First-principles data

1. La3MnRu5Sb6 in Cmm2, close pair: r2SCAN meta-GGA DOS within ~0.4 eV of EF 0.593 states/eV per atom, spin polarization near the Fermi level -13.03 %, total spin magnetic moment of the cell 7.27 μ_B, largest on-site spin moment 3.770 μ_B
2. Ba6Sn3Al2In in Cm: MVS DOS within ~0.4 eV of EF 0.606 states/eV per atom
3. HfZrSbAs in P-6m2, neutral Sb-on-Zr antisite, 32-atom cell: HSE12 DOS within ~0.4 eV of EF 0.247 states/eV per atom
4. monoclinic ordered W0.25Mo0.75 in P2/m, No. 10, neutral W vacancy, 32-site supercell: r2SCAN meta-GGA DOS within ~0.4 eV of EF 0.556 states/eV per atom
5. PtPd12Bi3 in P4/mmm: optB88-vdW DOS within ~0.4 eV of EF 0.769 states/eV per atom
6. Mg12PdIn3 in P4/mmm, Ca substituting for Mg (site 1 of 5), 4.17% Ca: GGA-PBEsol DOS within ~0.4 eV of EF 0.436 states/eV per atom
7. monoclinic Sc6As3SeS2 in C2/m, No. 12: r2SCAN meta-GGA DOS within ~0.4 eV of EF 0.389 states/eV per atom
8. trigonal La3RhPt2In3 in P31m, No. 157: mBEEF DOS within ~0.4 eV of EF 0.689 states/eV per atom